Calculations on an O atom (bonded to 1 Ga and 2 Zn; 2.63 Å from the defect) at interstitial H (charge -1; as H on metal; nearest metals In at 1.9 Å, In at 2.0 Å, Zn at 2.2 Å, Ga at 3.2 Å and Zn at 3.3 Å) in a-InGaZnO₄ (low density, 5.53 g/cc) with r²SCAN (remark: not checked against measurements; a learned potential made the glass; usually not the lowest form at this charge; without the cell's charged background, about 0.2 eV higher per unit of positive charge; with the core hole its sign may differ) yield an initial-state O 1s core-level binding energy shift relative to the O average in the defect-free film of -0.38 eV and a defect-induced initial-state shift in the O 1s binding energy of the same atom of -0.09 eV.